DFT results

With r²SCAN+rVV10, we obtain for perovskite SrTiO3 with 2 Sc for Ti and 1 O vacancy in 4 formula units (lowest arrangement found, stress-free, space group Cm) (remark: not checked against measurements) a Sc effective coordination number of 5.2, a largest Sc displacement magnitude u_max from ideal positions of 0.26 angstrom, a mean distance between titanium and its coordinating neighbours of 1.905 angstrom, a shortest Ti–ligand distance of 1.804 angstrom, a Ti effective coordination number of 5 and a largest Ti displacement magnitude u_max from ideal positions of 0.19 angstrom.
Calculations on tetragonal (P42/nmc) ZrO2 with Sc on 6.25% of the cation sites, compensating vacancies on 1.56% of the O sites and uncompensated vacancies on 1.56% of the O sites (stress-free, one quasi-random Zr30Sc2O62 cell) with r²SCAN+rVV10 yield an effective coordination number of scandium of 6.3, an average bond length l_av of Sc of 2.147 angstrom, an effective coordination number of zirconium of 6.6, an average bond length l_av of Zr of 2.155 angstrom, an effective coordination number of oxygen of 3.4 and an average bond length l_av of O of 2.155 angstrom.
With r²SCAN+rVV10, we obtain for tetragonal (P42/nmc) ZrO2 with Sc on 6.25% of the cation sites and compensating vacancies on 1.56% of the O sites (clamped to the polar phase's (111) plane at -3% biaxial strain, in its own lowest orientation, one quasi-random Zr30Sc2O63 cell) (remark: the tetragonal cell is distorted, and is tetragonal only on average) an effective coordination number of scandium of 5.9, an average bond length l_av of Sc of 2.134 angstrom, an effective coordination number of zirconium of 6.4, an average bond length l_av of Zr of 2.137 angstrom, an effective coordination number of oxygen of 3.3 and an average bond length l_av of O of 2.138 angstrom.
With r²SCAN+rVV10, we obtain for (Sc, Ta) co-doped rutile TiO2 with 2 Sc and 2 Ta on Ti sites in 8 formula units (lowest arrangement found, stress-free, space group Imma) (remark: not checked against measurements) a Sc effective coordination number of 6, a largest Sc displacement magnitude u_max from ideal positions of 0.00 angstrom, a mean distance between tantalum and its coordinating neighbours of 1.972 angstrom, a shortest Ta–ligand distance of 1.913 angstrom, a Ta effective coordination number of 5.8 and a largest Ta displacement magnitude u_max from ideal positions of 0.12 angstrom.
Calculations on (Sc, Ta) co-doped monoclinic Hf0.5Zr0.5O2 (P21/c) with 3.12% Sc and 3.12% Ta on the cation sites (relaxed lattice parameters and positions (zero stress), one Hf15Zr15ScTaO64 SQS, no configurational averaging) with r²SCAN+rVV10 yield an effective coordination number of scandium of 6.6, an average bond length l_av of Sc of 2.153 angstrom, an effective coordination number of hafnium of 6.7, an average bond length l_av of Hf of 2.127 angstrom, an effective coordination number of zirconium of 6.7 and an average bond length l_av of Zr of 2.138 angstrom.
Calculations on antipolar o-Hf0.5Zr0.5O2 (Pbca) with 6.25% Sc cation substitution compensated by 1.56% vacancies on the O sublattice (epitaxially strained to the (001) plane of the polar phase at +1% biaxial strain, in its own lowest-energy orientation, single Hf15Zr15Sc2O63 SQS) with r²SCAN+rVV10 yield an effective coordination number of scandium of 6.3, an average bond length l_av of Sc of 2.149 angstrom, an effective coordination number of hafnium of 6.8, an average bond length l_av of Hf of 2.137 angstrom, an effective coordination number of zirconium of 6.7 and an average bond length l_av of Zr of 2.149 angstrom.